Calculated properties

At the r2SCAN level, Na₃Li₂UO₆ in No. 12 shows a local magnetic moment on U of 0.05 μ_B.
At the r²SCAN+U level, Ca₂AcUO₆ in No. 146 shows a local magnetic moment on U of 0.91 μ_B.
According to r²SCAN+U+rVV10, CoSn2F6·6H2O in P-1 has a local magnetic moment on Co of 2.63 μ_B.
According to r²SCAN+U, MgMoF₆ in No. 148 has a local magnetic moment on Mo of 1.13 μ_B.
According to r2SCAN, NiFe₂Se₄ in No. 12 has a local magnetic moment on Ni of -0.88 μ_B and a local magnetic moment on Fe of 2.78 μ_B. In the lab, NiFe2Se4 (C2/m) shows an ordered moment of 1.9 μB (Cr3S4 type, powder, for Fe, 4.2 K, Fe in 2(c) sites, neutron diffraction).
At the r2SCAN level, TiTaNb₂ in No. 216 shows a local magnetic moment on Ti of 0.71 μ_B and a local magnetic moment on Ta of 0.20 μ_B.
At the r2SCAN level, ScZr₅Zn₄ in No. 123 shows a local magnetic moment on Sc of 0.20 μ_B.
At the r²SCAN+rVV10 level, MnN₂F₂ in No. 12 shows a local magnetic moment on Mn of 4.27 μ_B and a local magnetic moment on F of 0.09 μ_B.
According to r²SCAN+U, CsPu(SO₄)₂ in No. 148 has a local magnetic moment on Pu of 4.46 μ_B.
At the r²SCAN+rVV10 level, ZnPt₃O₈ in No. 166 shows a local magnetic moment on Zn of 0.08 μ_B and a local magnetic moment on Pt of 0.18 μ_B.
According to r2SCAN, NaMnTiS₄ in No. 10 has a local magnetic moment on Mn of 3.67 μ_B and a local magnetic moment on Ti of 0.19 μ_B.
At the r²SCAN+rVV10 level, K₂CdUS₄ in No. 10 shows a local magnetic moment on U of 1.91 μ_B.
According to r²SCAN+U, LiMnF4 in P21/c has a local magnetic moment on Mn of 3.28 μ_B.
According to r2SCAN, Ba10Ag4Au in R-3m has a local magnetic moment on Au of 0.05 μ_B.
At the r2SCAN level, Ba3EuIr2O9 in C2/c shows a local magnetic moment on Eu of 5.99 μ_B and a local magnetic moment on Ir of -0.21 μ_B.
At the r²SCAN+U level, Na₃Y₂CrO₆ in No. 12 shows a local magnetic moment on Cr of 2.52 μ_B.
At the r²SCAN+U level, EuV(PO₄)₂ in No. 12 shows a local magnetic moment on Eu of 6.33 μ_B and a local magnetic moment on V of 1.23 μ_B.
At the r2SCAN level, ZrFeNi4 in F-43m shows a local magnetic moment on Zr of -0.20 μ_B, a local magnetic moment on Fe of 3.24 μ_B and a local magnetic moment on Ni of 0.43 μ_B.
At the r2SCAN level, NpRh₂Ge₂ in No. 139 shows a local magnetic moment on Np of 3.82 μ_B and a local magnetic moment on Rh of 0.05 μ_B.
At the r2SCAN level, Cr4Al13Ge4 in F-43m shows a local magnetic moment on Cr of 0.65 μ_B.
According to r²SCAN+U, Ba₄Y₂Cu₅PdO₁₄ in No. 69 has a local magnetic moment on Pd of 0.40 μ_B.
At the r2SCAN level, AgCuRhO₄ in No. 74 shows a local magnetic moment on Ag of 0.12 μ_B, a local magnetic moment on Cu of -0.20 μ_B and a local magnetic moment on Rh of 0.48 μ_B.
According to r2SCAN, Hf3Co2IrGa3 in P-62m has a local magnetic moment on Ir of 0.20 μ_B.
According to r2SCAN, MnPt₅Bi in No. 123 has a local magnetic moment on Mn of 4.12 μ_B.
According to r2SCAN, La₃PuO₄Cl₄ in No. 25 has a local magnetic moment on Pu of 4.37 μ_B.
According to r²SCAN+U, BiNiPoO₆ in No. 163 has a local magnetic moment on O of 0.00 μ_B.
At the r2SCAN level, TaV₄Fe₅ in No. 123 shows a local magnetic moment on Ta of -0.20 μ_B.
At the r2SCAN level, Co₂NbIn in No. 225 shows a local magnetic moment on Co of 1.23 μ_B and a local magnetic moment on Nb of -0.15 μ_B.
At the r2SCAN level, Ti₂Co₂RhIrSi₂ in No. 115 shows a local magnetic moment on Ti of 0.11 μ_B, a local magnetic moment on Rh of 0.30 μ_B, a local magnetic moment on Ir of 0.23 μ_B and a local magnetic moment on Si of 0.04 μ_B.
At the r²SCAN+U level, FeInNpO₆ in No. 102 shows a local magnetic moment on Fe of 4.01 μ_B and a local magnetic moment on Np of 1.17 μ_B.
According to r²SCAN+rVV10, VW2Se2S4 in P3m1 has a local magnetic moment on V of 0.97 μ_B.
According to r2SCAN, Rb₂Tl₃OsO₆ in No. 12 has a local magnetic moment on Os of 0.45 μ_B.